First-principles data

We ran DFT (PBEsol) on rhombohedral CdCr2TiO6 (space group R3, no. 146) (remark: doubtful) and found that its electron effective mass m* is 3.38 mₑ.

When cubic MgBe3Se4 (space group P-43m, no. 215) is calculated with DFT (PBEsol), the electron effective mass m* is 0.41 mₑ.

When orthorhombic NaSe (disodium diselenide) (space group Cmce, no. 64) is calculated with DFT (PBEsol), the electron effective mass m* is 0.38 mₑ.

We ran rVV10 on monoclinic C4H11NO2 (space group P2_1/c, no. 14) (at 1.5 GPa) and found that its electron effective mass m* is 1.13 mₑ.

We ran r2SCAN meta-GGA on rhombohedral ordered CdHf0.5Ti0.5O3 (space group R3, no. 146) (-3% uniaxial strain along [0001]) and found that its electron effective mass m* is 1.20 mₑ.

We ran TASK on rhombohedral BiSc3O6 (space group R-3, no. 148) and found that its electron effective mass m* is 1.58 mₑ.

We ran GAM on chalcopyrite ZnGeP2 (space group I-42d) (-1% biaxial strain in the (110) plane) (remark: doubtful) and found that its electron effective mass m* is 0.26 mₑ.

When CdPtF6 (space group P-31c) is calculated with r2SCAN meta-GGA, the electron effective mass m* is 1.62 mₑ.